{"formula": "alpha-cristobalite SiO2(101) with mixed OSiMe3/OH termination (2.4 and 2.4 groups/nm², respectively)", "case": "band of the antisymmetric deformation of CH3 bonded to Si (6 modes per cell) at the reacting site after the step O-H* + HfCl4 → O-HfCl3* + HCl, cell area 1.6 nm²", "xc": "r2SCAN+rVV10", "remark": "not checked against measurements; one of several forms of this termination; the product may have lower forms", "surface-normal component of the infrared intensity per cell [km/mol]": 4.7}